DFT results

one Ar atom on free-standing monolayer 1H-WS2 with two S vacancies, one in each face and as close as they can be by transition-state theory on HSE06-D3(BJ) on r²SCAN+rVV10 geometries (remark: not checked against measurements; bonds of the sheet break open; new bonds form within the sheet; an electronic state is unsure; rough, by a factor of ten or more; no tunnelling) => log₁₀ of the per-pore translocation rate in s⁻¹ from gas at 25 °C and 1 bar -119.4, log₁₀ of the per-pore translocation rate in s⁻¹ from gas at 400 °C and 1 bar -49.6
one helium atom on suspended defect-free monolayer 1H-TaS₂ by transition-state theory on rev-vdW-DF2 (remark: not checked against measurements; rough, by a factor of ten or more; no tunnelling) => log₁₀ of the per-pore translocation rate in s⁻¹ from gas at 25 °C and 1 bar -48.8, log10 of the permeation rate prefactor (s⁻¹ per pore, from the gas phase at 1 bar, 25 °C) 5.8, log₁₀ of the per-pore translocation rate in s⁻¹ from gas at 400 °C and 1 bar -17.9, log10 of the permeation rate prefactor (s⁻¹ per pore, from the gas phase at 1 bar, 400 °C) 6.3
one He atom on free-standing monolayer 1H-MoS2 with two neighbouring S vacancies in the upper face by transition-state theory on HSE06-D3(BJ) on r²SCAN+rVV10 geometries (remark: not checked against measurements; rough, by a factor of ten or more; no tunnelling) => log₁₀ of the per-pore translocation rate in s⁻¹ from gas at 25 °C and 1 bar -77.3, log₁₀ of the per-pore translocation rate in s⁻¹ from gas at 400 °C and 1 bar -30.6
single H₂S molecule on freestanding ML h-BN with one O-substituted nanopore (central N + 3 nearest neighbors removed, 6 edge atoms replaced) by transition-state theory on r²SCAN+rVV10 (remark: not checked against measurements; rough, by a factor of ten or more; no tunnelling) => log₁₀ of the per-pore translocation rate in s⁻¹ from gas at 25 °C and 1 bar -35.3, log10 of the permeation rate prefactor (s⁻¹ per pore, from the gas phase at 1 bar, 25 °C) 2.3, log₁₀ of the per-pore translocation rate in s⁻¹ from gas at 400 °C and 1 bar -13.2, log10 of the permeation rate prefactor (s⁻¹ per pore, from the gas phase at 1 bar, 400 °C) 3.4
one helium atom on suspended defect-free monolayer 1H-WSe₂ by transition-state theory on HSE06-D3(BJ) on r²SCAN+rVV10 geometries (remark: not checked against measurements; the top may be in a higher spin state; rough, by a factor of ten or more; no tunnelling) => log₁₀ of the per-pore translocation rate in s⁻¹ from gas at 25 °C and 1 bar -80.2, log₁₀ of the per-pore translocation rate in s⁻¹ from gas at 400 °C and 1 bar -31.8
one He atom on free-standing monolayer h-BN with a four-atom hole (one N and its three neighbours) whose 6 rim atoms each carry one H by transition-state theory on RPBE-D3(0) on r²SCAN+rVV10 geometries (remark: not checked against measurements; rough, by a factor of ten or more; no tunnelling) => log₁₀ of the per-pore translocation rate in s⁻¹ from gas at 25 °C and 1 bar 2.7, log₁₀ of the per-pore translocation rate in s⁻¹ from gas at 400 °C and 1 bar 5.2
one Kr atom on free-standing monolayer h-BN with a triangular nine-atom hole (six B and three N) whose 9 rim atoms each carry one H by transition-state theory on r²SCAN+rVV10 (remark: not checked against measurements; rough, by a factor of ten or more; no tunnelling) => log₁₀ of the per-pore translocation rate in s⁻¹ from gas at 25 °C and 1 bar 3.5, log10 of the permeation rate prefactor (s⁻¹ per pore, from the gas phase at 1 bar, 25 °C) 6.1, log₁₀ of the per-pore translocation rate in s⁻¹ from gas at 400 °C and 1 bar 5.1, log10 of the permeation rate prefactor (s⁻¹ per pore, from the gas phase at 1 bar, 400 °C) 6.3
one Br atom on free-standing monolayer h-BN with a single B vacancy by transition-state theory on r²SCAN+rVV10 (remark: not checked against measurements; the atom probably desorbs more easily than it passes; rough, by a factor of ten or more; no tunnelling) => common logarithm of the rate per second of passage over the barrier through the sheet, from where it lands, at 25 °C -32.2, log10 of the prefactor for crossing the barrier through the sheet in s⁻¹ (from where it lands, 25 °C) 11.9, common logarithm of the rate per second of passage over the barrier through the sheet, from where it lands, at 400 °C -7.6, log10 of the prefactor for crossing the barrier through the sheet in s⁻¹ (from where it lands, 400 °C) 11.9
atomic fluorine (one atom) on free-standing single-layer graphene with one V_C defect by transition-state theory on RPBE-D3(0) on r²SCAN+rVV10 geometries (remark: not checked against measurements; only between two bound sites, not for getting free; rough, by a factor of ten or more; no tunnelling) => common logarithm of the rate per second of passage over the barrier through the sheet, from where it lands, at 25 °C -42.9, common logarithm of the rate per second of passage over the barrier through the sheet, from where it lands, at 400 °C -11.8
one Ne atom on free-standing monolayer h-BN with a six-atom hole (one ring) whose 6 rim atoms each carry one H by transition-state theory on rev-vdW-DF2 on r²SCAN+rVV10 geometries (remark: not checked against measurements; rough, by a factor of ten or more; no tunnelling) => log₁₀ of the per-pore translocation rate in s⁻¹ from gas at 25 °C and 1 bar -6.1, log₁₀ of the per-pore translocation rate in s⁻¹ from gas at 400 °C and 1 bar 0.9
one Ar atom on free-standing graphene with a six-atom hole (one ring) by transition-state theory on rev-vdW-DF2 on r²SCAN+rVV10 geometries (remark: not checked against measurements; rough, by a factor of ten or more; no tunnelling) => log₁₀ of the per-pore translocation rate in s⁻¹ from gas at 25 °C and 1 bar -1.8, log₁₀ of the per-pore translocation rate in s⁻¹ from gas at 400 °C and 1 bar 2.8
single HCl molecule on freestanding graphene with a pore formed by removing one six-carbon ring and substituting N for the 6 edge atoms by transition-state theory on r²SCAN+rVV10 (remark: not checked against measurements; rough, by a factor of ten or more; no tunnelling) => log₁₀ of the per-pore translocation rate in s⁻¹ from gas at 25 °C and 1 bar -7.1, log10 of the permeation rate prefactor (s⁻¹ per pore, from the gas phase at 1 bar, 25 °C) 3.7, log₁₀ of the per-pore translocation rate in s⁻¹ from gas at 400 °C and 1 bar -0.5, log10 of the permeation rate prefactor (s⁻¹ per pore, from the gas phase at 1 bar, 400 °C) 4.2
one O2 molecule on free-standing pristine hexagonal bilayer SiO2 by transition-state theory on r²SCAN+rVV10 (remark: not checked against measurements; rough, by a factor of ten or more; no tunnelling) => log₁₀ of the per-pore translocation rate in s⁻¹ from gas at 25 °C and 1 bar -0.5, log10 of the permeation rate prefactor (s⁻¹ per pore, from the gas phase at 1 bar, 25 °C) 4.1, log₁₀ of the per-pore translocation rate in s⁻¹ from gas at 400 °C and 1 bar 2.6, log10 of the permeation rate prefactor (s⁻¹ per pore, from the gas phase at 1 bar, 400 °C) 4.6
isolated Ne atom on unsupported monolayer WS₂ (1H phase) with one upper-surface S vacancy by transition-state theory on rev-vdW-DF2 on r²SCAN+rVV10 geometries (remark: not checked against measurements; rough, by a factor of ten or more; no tunnelling) => log₁₀ of the per-pore translocation rate in s⁻¹ from gas at 25 °C and 1 bar -147.8, log₁₀ of the per-pore translocation rate in s⁻¹ from gas at 400 °C and 1 bar -62.2
single S atom on freestanding pristine hexagonal 2L-SiO₂ by transition-state theory on rev-vdW-DF2 on r²SCAN+rVV10 geometries (remark: not checked against measurements; the atom probably desorbs more easily than it passes; rough, by a factor of ten or more; no tunnelling) => common logarithm of the rate per second of passage over the barrier through the sheet, from where it lands, at 25 °C 1.6, common logarithm of the rate per second of passage over the barrier through the sheet, from where it lands, at 400 °C 6.8
single Ne atom on freestanding pristine hexagonal 2L-SiO₂ by transition-state theory on RPBE-D3(0) on r²SCAN+rVV10 geometries (remark: not checked against measurements; rough, by a factor of ten or more; no tunnelling) => log₁₀ of the per-pore translocation rate in s⁻¹ from gas at 25 °C and 1 bar 0.7, log₁₀ of the per-pore translocation rate in s⁻¹ from gas at 400 °C and 1 bar 4.0
one Xe atom on free-standing monolayer h-BN with a four-atom hole (one N and its three neighbours) whose 6 rim atoms are replaced by O by transition-state theory on r²SCAN+rVV10 (remark: not checked against measurements; rough, by a factor of ten or more; no tunnelling) => log₁₀ of the per-pore translocation rate in s⁻¹ from gas at 25 °C and 1 bar -48.8, log10 of the permeation rate prefactor (s⁻¹ per pore, from the gas phase at 1 bar, 25 °C) 5.2, log₁₀ of the per-pore translocation rate in s⁻¹ from gas at 400 °C and 1 bar -18.5, log10 of the permeation rate prefactor (s⁻¹ per pore, from the gas phase at 1 bar, 400 °C) 5.4
one Ar atom on free-standing monolayer h-BN with a four-atom hole (one N and its three neighbours) whose 6 rim atoms each carry one H by transition-state theory on RPBE-D3(0) on r²SCAN+rVV10 geometries (remark: not checked against measurements; rough, by a factor of ten or more; no tunnelling) => log₁₀ of the per-pore translocation rate in s⁻¹ from gas at 25 °C and 1 bar -23.5, log₁₀ of the per-pore translocation rate in s⁻¹ from gas at 400 °C and 1 bar -7.0
one Ne atom on free-standing monolayer 1H-WSe2 with two Se vacancies, one in each face and as close as they can be by transition-state theory on rev-vdW-DF2 on r²SCAN+rVV10 geometries (remark: not checked against measurements; bonds of the sheet break open; new bonds form within the sheet; rough, by a factor of ten or more; no tunnelling) => log₁₀ of the per-pore translocation rate in s⁻¹ from gas at 25 °C and 1 bar -76.7, log₁₀ of the per-pore translocation rate in s⁻¹ from gas at 400 °C and 1 bar -30.3